Simulation summary

- CdMg<sub>3</sub>S<sub>2</sub>Se<sub>2</sub> in #35, +0.75% biaxial strain in the (001) plane: DFT-PBEsol longest distance from Se to its first shell of neighbours 2.620 Å, strain normal to the (001) plane -1.113 %
- NbWMo<sub>2</sub>Se<sub>8</sub> in #44, -0.75% biaxial strain in the (010) plane: PBE+D3(BJ) longest distance from Se to its first shell of neighbours 2.577 Å, strain normal to the (010) plane 0.289 %
- Mo<sub>4</sub>S<sub>5</sub>Se<sub>3</sub> in #6, +0.8% biaxial strain in the (001) plane: PBE+D3(BJ) longest distance from Se to its first shell of neighbours 2.537 Å, strain normal to the (001) plane -0.300 %
- Pb<sub>2</sub>SnSSe<sub>2</sub> in #71, -1.5% uniaxial strain along [100]: DFT-PBEsol longest distance from Se to its first shell of neighbours 3.059 Å, mean transverse strain 0.491 %
- Cd<sub>2</sub>ZnS<sub>2</sub>Se in #44, -1.6% biaxial strain in the (010) plane: DFT-PBE longest distance from Se to its first shell of neighbours 2.640 Å, strain normal to the (010) plane 1.458 %
- Cd<sub>3</sub>SeTe<sub>2</sub> in #8, +0.5% uniaxial strain along [001]: DFT-PBEsol longest distance from Se to its first shell of neighbours 2.676 Å, mean transverse strain -0.203 %
- GeSc<sub>2</sub>SeTe<sub>3</sub> in #44: DFT-PBE longest distance from Se to its first shell of neighbours 2.907 Å
- Ge<sub>4</sub>SSe<sub>3</sub> in #6, +2.4% biaxial strain in the (001) plane: rev-vdW-DF2 longest distance from Se to its first shell of neighbours 2.625 Å, strain normal to the (001) plane -0.958 %